Calculated properties

SnNiSc (space group F-43m) | r²SCAN | unit cell dimension a 6.138 Å | mass density 6.385 g/cm^3 | ⟨d_NN⟩ 2.658 Å | smallest interatomic separation 2.658 Å
UGe3 (space group Pm-3m), (111) surface, 7.2 Å film | PBEsol | work function 4.04 eV